amorphous Al2SiO5 network, reaction Al-O + HF → Al-F + H-O of one molecule with one Al-O bond, scissile bond 1.72 Å, one site picked for a low-lying TS, Al reaction center bound to 4 O, departing O bound to 1 Si and 1 Al at 121° from the scissile bond / r2SCAN+rVV10 (remark: this method missed its lab check on reaction energies; a learned potential made the glass; other bonds change too; the search is unsure in glasses with a metal; the attacked bond doesn't fully break) / Δ_rG at 25 °C and gas partial pressures of 1 bar each -1.12 eV / Δ_rG at 400 °C and gas partial pressures of 1 bar each -0.53 eV / Δ_rG at 900 °C and gas partial pressures of 1 bar each 0.24 eV
fluorosilicate glass (SiOF) with 7% F (modelled as Si36F8O68), reaction Si-F + H2O → Si-OH + HF of one molecule with one Si-F bond, at one 1.58 Å bond picked as typical, with the attacked Si bonded to F at 1.58, O at 1.60, O at 1.60 and O at 1.63 Å, and the leaving F to 1 Si / r2SCAN+rVV10 (remark: this method missed its lab check on reaction energies; the glass is a bond-switching model) / ΔG_r (byproduct removed to the gas phase, T = 25 °C, p_i = 1 bar for every gas) 0.32 eV / ΔG_r (byproduct removed to the gas phase, T = 400 °C, p_i = 1 bar for every gas) 0.34 eV / ΔG_r (byproduct removed to the gas phase, T = 900 °C, p_i = 1 bar for every gas) 0.36 eV